DFT results

1. strontium tungsten aluminum oxide (Sr2WAlO6) [Fm-3m]: PBEsol maximum phonon frequency at Γ (simulation cell) 853.5 cm^-1, ν_VRH 0.264, longitudinal acoustic velocity (polycrystalline average) 6.867 km s⁻¹, shear sound speed (polycrystalline) 3.890 km s⁻¹, Debye temperature from elastic wave velocities 570.7 K
2. Ti4InC2P [P-6m2]: PET-OMat-S (machine-learned potential) mean atomic volume 13.9 Å^3/atom
3. barium tin lead oxide (Ba2SnPbO6) [Fm-3m]: PBEsol GH 79.67 GPa, VRH-averaged elastic modulus E 198.4 GPa, maximum phonon frequency at Γ (simulation cell) 706.9 cm^-1, ν_VRH 0.245, longitudinal acoustic velocity (polycrystalline average) 5.503 km s⁻¹, shear sound speed (polycrystalline) 3.196 km s⁻¹
4. Ca-Ag-Zn compound Ca2AgZn2 [Immm]: r2SCAN room-temperature resistivity 15.4 μΩ·cm